tetragonal CrRh3Zn2 (P4/mmm)
functional: PBEsol
remark: doubtful
net magnetic moment μ: 0.36 μB/atom

orthorhombic HfFeZn2Ag2 (Imm2), 1/1 superlattice
functional: PBEsol+DMFT
largest local d moment surviving at long times in the paramagnet: 2.043 Bohr magnetons
maximum instantaneous local moment of a d shell: 2.437 Bohr magnetons

orthorhombic CaPd2Al (Pmmn)
functional: MACE-MPA-0 (machine-learned potential)
formation energy from the elements: -0.78 eV per atom

rhombohedral InBiTeSe (R-3m), 2/2 superlattice
functional: HSE06
mean atomic volume: 31.0 Å^3/atom

rhombohedral ordered Cd0.5Hg0.5CN2 (R-3m), 1/1 superlattice
functional: MS-PBEl
theoretical band gap: 1.60 eV

monoclinic CdHgMg4S2Te3Se (Cm), 1/1 superlattice
functional: TASK
CBM effective mass: 0.22 m₀

Ag2AlGaO4 (P-6m2), 2 + 2 superlattice
functional: MACE-MPA-0 (machine-learned potential)
Voigt–Reuss–Hill shear modulus: 61.63 GPa
modulus of elasticity (Hill average): 162.3 GPa
Voigt-Reuss-Hill Poisson ratio ν_VRH: 0.317
longitudinal sound speed in the polycrystalline material: 5.944 km s⁻¹
aggregate shear-wave velocity VS: 3.079 km s⁻¹
Debye temperature ΘD from the average sound velocity: 447.9 K

tetragonal W8CoNi (P4/m), 1/1 superlattice
functional: EAM (force field)
mean atomic volume: 15.3 Å^3/atom